compound	symmetry	method	result	expt.
C32H36AsClNO4Rh	P1	r2SCAN+rVV10	E above hull 195 meV atom⁻¹; atomisation energy per atom 4.85 eV/atom; D_calc 1.65 g cm⁻³	-
FeCo3	Pm-3m, #221	r2SCAN	unscreened Drude plasma energy 7.17 eV; position of the lowest plasmon resonance 11.94 eV; localized surface plasmon resonance quality factor −ε1/ε2 at 633 nm 0.46; opaque-surface solar absorptance α_sol 32 %; visible transmittance T_vis at a film thickness of 10 nm 22 %; average interband ε₂ between 800 and 2500 nm 29	-
C11H9Cl2N3O4	P-1, #2	r2SCAN+rVV10	electron effective mass along a 0.88 mₑ	-
Ga3Al2	P-1, #2	r2SCAN	unscreened Drude plasma energy 10.28 eV; minimum unscreened ħω_p over polarizations 9.36 eV; position of the lowest plasmon resonance 14.42 eV; localized surface plasmon resonance quality factor −ε1/ε2 at 633 nm 2.9; opaque-surface solar absorptance α_sol 7 %; visible transmittance T_vis at a film thickness of 10 nm 8 %	-
La2O2(SO4)	C2/c, #15	HSE06	computed smallest direct gap 6.97 eV; computed band-gap energy (incl. SOC) 6.81 eV	band gap = 5.3 eV (monoclinic)
C14H14MnN4O4	Iba2, #45	r2SCAN+rVV10	mean-field critical temperature 30 K; Curie–Weiss temperature -31 K; energy span of the magnon dispersion 3.0 meV; maximum spin-wave velocity 1.5 km s⁻¹; minimum spin-wave velocity 0.12 km s⁻¹	-
HgCd3Te4	P-43m	r2SCAN shifted to the HSE06 gap+SOC	refractive index n (λ → ∞) 2.89; electronic contribution to the dielectric constant 8.35; refractive index at 589 nm 3.30; direct absorption onset at α = 1 μm⁻¹ 0.94 eV; computed absorption threshold measured from the band-gap energy 0.08 eV; direct absorption onset at α = 10 μm⁻¹ 2.16 eV	-
Nb3V3Ir2	Pmm2, #25	r2SCAN	number of 4d electrons per niobium atom in filled states 4.3; EF-referenced center of mass of the occupied Nb 4d partial DOS -2.64 eV; number of 3d electrons per vanadium atom in filled states 3.9; EF-referenced center of mass of the occupied V 3d partial DOS -1.78 eV; number of 5d electrons per iridium atom in filled states 7.8; EF-referenced center of mass of the occupied Ir 5d partial DOS -3.77 eV	-